amorphous Al2O3 with 7.2 OH per nm², Ti atom (bonded to 4 O, and to O of the surface) of intact adsorbed Ti(OiPr)4, coverage 0.45 per nm²; r2SCAN ΔSCF on r2SCAN+rVV10 geometries (remark: not checked against measurements; one small patch, and a learned potential made the glass; the surface is metastable, as it has a lower form; a bond of the surface opens; less sure for a transition metal in a compound); initial-state part of the Ti 2p3/2 shift (relative to Ti bonded to 4 O in gaseous Ti(OiPr)4) 1.82 eV